[r²SCAN+rVV10] W(110) (clean surface), reaction Hf(NMe2)4 → C8H23HfN4* + H* (by C-H scission; Hf(NMe2)4 = tetrakis(dimethylamido)hafnium) at a full inhibitor layer of 1-hexene (bound by BuCHCH2 → C6H11* + ½ H2; 3.4 per nm²), less one molecule per cell,, 1.48 nm² of surface per supercell: Bader charge of the reacting W atom at the transition state = 0.27 e, Bader charge of the reacting C atom at the transition state = 0.27 e, Bader charge of the reacting H atom at the transition state = -0.24 e